Computed values

Al2Cu2Zn (P2/c, #13), substitutional gallium on the zinc site, site fraction 1/6
functional: SOGGA
density of states N(E) averaged over approximately EF ± 0.4 eV: 0.223 states/eV per atom

ordered Sn0.5Ge0.5O2 (I41md, #109), (110) surface, 9.2 Å thick layer
functional: HISS
ionization potential: 10.00 eV

Cr4NiV5 (P4/mmm, #123), (101) surface, 8.5 Å thick layer
functional: DFT-LDA
WF: 3.78 eV

BaGaGe (P63/mmc, #194), substitutional silicon on the germanium site, 6.25% Si-doped
functional: r²SCAN
density of states N(E) averaged over approximately EF ± 0.4 eV: 0.422 states/eV per atom

VCr8 (I4/mmm), (100) surface, 4.2 Å film
functional: r2SCAN+rVV10
remark: doubtful: it includes the strain energy of another functional's geometry
surface energy γ: 2.49 J/m^2

FeGeMg2Rh4 (P4/mmm, #123), neutral missing germanium atom, 32 atoms per supercell
functional: GAM
density of states N(E) averaged over approximately EF ± 0.4 eV: 0.451 states/eV per atom
near-EF spin polarization: -7.66 %
cell spin magnetic moment: 18.37 Bohr magnetons
maximum site-projected spin moment: 3.382 Bohr magnetons

ordered Hf1.5Zr0.5Rh (P4/mmm, #123), (110) surface, 4.6 Å thick layer
functional: r2SCAN+D3(BJ)+SOC
remark: doubtful: it includes the strain energy of another functional's geometry
surface energy γ: 1.96 J/m^2

As2Ca (Pnma, #62), (001) surface, 5.2 Å thick layer
functional: mBEEF
calculated bandgap energy: 0.00 eV

PtRu2Ti3 (P4/mmm, #123), (101) surface, 8.8 Å thick layer
functional: vdW-DF3-opt1
density of states N(E) averaged over approximately EF ± 0.2 eV: 0.800 states/eV per atom

B2Ta3 (P4/mbm, #127)
functional: r²SCAN
lattice parameter a: 6.188 Å
cell length c: 3.290 Å
experiment: a = 6.184 Å (U3Si2 type)

AgAuF6 (P312, #149)
functional: DD-PBE0
calculated largest energy gap near the Fermi level: 1.259 eV
calculated E_LUMO − E_HOMO: 1.259 eV

La10ZnAgPb6 (P-31m)
functional: r²SCAN
ρ: 7.949 g/cc
average nearest-neighbor distance: 3.284 Å
lattice parameter a: 9.833 Å
cell length c: 6.999 Å
average distance from Zn to its 8 nearest neighbors: 3.238 Å
average distance from Ag to its 8 nearest neighbors: 3.257 Å